{"compound": "4H-silicon carbide", "system": "(Mg_Si + C_i) complex, 4H polytype, charge -1, spin 1/2, on the quasi-cubic site of Si, about Cs symmetry, nucleus: C with 1 C at 1.27 Å, 2 Si at 1.79 to 1.95 Å and 1 Mg at 2.22 Å, part of the defect and with the most spin, mean of 2 alike", "method": "r2SCAN on HSE06 geometries", "∫(ρ↑ − ρ↓) dV over the atom's Voronoi cell [electrons]": 0.275}
{"compound": "baddeleyite-type hafnium oxide", "system": "(Ba_Hf + S_O) complex, charge +1, spin 1/2, on the O site with 3 Hf at a mean 2.08 Å, about C1 symmetry, nucleus: Hf with 7 O at 2.09 to 2.27 Å and 1 S at 2.54 Å, 2.54 Å from the atom with the most spin", "method": "HSE", "remark": "this charge is never the stable one", "∫(ρ↑ − ρ↓) dV over the atom's Voronoi cell [electrons]": 0.000, "integrated d spin density inside the atomic PAW sphere [electrons]": -0.001}